Task: estimate the DFT (PBEsol) result for the band of the antisymmetric C-H stretch of CH3 bonded to N (2 modes per cell) at the reacting site after the step NMe2* → NMe* + CH3* (earlier: NMe2 is adsorbed alone) on Ru(0001) (clean) (1.0 nm² surface cell) (remark: such values missed their lab check in r2SCAN+rVV10; the product may have lower forms).
Answer: harmonic wavenumber (intensity-weighted mean) 2999 cm-1

Task: estimate the RPBE at r2SCAN's lattice result for a pair made of N at the O position and Ga at the Mg position (N_O–Ga_Mg) in periclase (MgO) (charge 0, C4v symmetry, local vibrational mode: the only one, mainly a stretch of Ga-N) (remark: its lab check passed, but had no case like this; may lie within the host's longitudinal optical band).
Answer: harmonic wavenumber 710 cm-1

Task: estimate the r2SCAN meta-GGA result for interstitial F next to interstitial F in wurtzite GaN (P63mc) (charge -2, Cs symmetry, further mode above the host's phonon bands: the 4th highest of 4, largest on an N with 4 Ga as neighbours).
Answer: harmonic wavenumber 767 cm-1

Task: estimate the rev-vdW-DF2 result for the band of the Ga-O stretch of O bonded to Ga and Si (mixed with the symmetric Si-C stretch of CH3 bonded to Si; Si-O stretch of O bonded to Ga and Si; one mode per cell) at the reacting site before the step O-H* + O-SiMe2(NMe2)* → (O)2SiMe2* + HNMe2 (earlier: SiMe2(NMe2)2 binds at O-H and loses NMe2 as HNMe2) on amorphous InGaZnO4 with 6.9 OH per nm² (1.2 nm² cell) (remark: such values missed their lab check in r2SCAN+rVV10; one small patch, and a learned potential made the glass).
Answer: harmonic wavenumber 496 cm-1